Calculated properties

trigonal Si2GeSn in #156 was studied in PBEsol, where its a equals 4.061 angstrom and its lattice parameter c equals 6.723 angstrom.
ilmenite CdSnO3 in #148 was studied in r2SCAN, where its mean atomic volume equals 13.0 Å³ per atom.
rhombohedral InGaP2(11-20) in #166 (film 5.6 angstroms in thickness) was studied in LDA, where its mean density of states in a window of roughly ±0.2 eV centred on EF equals 0.705 states/eV per atom.
Within PBEsol, tetragonal HfSiO4(110) in #141 (film 9.2 angstroms in thickness) (remark: doubtful: it includes the strain energy of another functional's geometry) is found to have a γ_surf of 1.49 J m⁻².
tetragonal Ni3Cu3Sb2 in #115 was studied in PBEsol, where its mean density of states in a window of roughly ±0.4 eV centred on EF equals 0.534 states/eV per atom.
monoclinic NiCu2Au in #10 was studied in LDA, where its density equals 12.98 g cm⁻³, its average nearest-neighbor distance equals 2.549 angstrom, its a equals 4.390 angstrom, its unit-cell parameter b equals 2.665 angstrom, its lattice parameter c equals 8.535 angstrom and its ∠(a, c) of the conventional cell equals 101.4 deg.
Ga substituting for Si in SiC in R3m (under -1% of biaxial strain in the (111) plane, 1 in 16) was studied in PBE+D3(BJ) (remark: doubtful: it includes the strain energy of another functional's geometry), where its substitution energy equals 2.68 eV.
The (001) surface of HfTiO4 in C2/m (14.4 Å film) was studied in PBEsol, where its electron affinity (EA) equals 3.60 eV.